DFT results

When the band of the rock of CH3 bonded to C (mixed with the rock of CH3 bonded to N; rock of CH2 bonded to C and N; the highest in wavenumber of 4 such; one mode per cell) at the reacting site after the step O-H* + Hf(NEtMe)4 → O-Hf(NEtMe)3* + HNEtMe on amorphous SiO2 with 4.1 OH per nm² (1.5 nm² cell) is calculated with rev-vdW-DF2 (remark: such values missed their lab check in r2SCAN+rVV10; one small patch, and a learned potential made the glass; the product may have lower forms), the harmonic wavenumber is 1194 cm^-1.

We ran GGA-PBEsol on the band of the bend of OH bonded to Si (3 modes per cell) at the reacting site before the step O-H* + SiMe3(NMe2) → O-SiMe3* + HNMe2 on OH-functionalized 4H-SiC(0001) with one group per top-layer Si atom (1.0 nm² cell) (remark: an idealized termination) and found that its intensity-weighted band center in the harmonic approximation is 1015 cm^-1.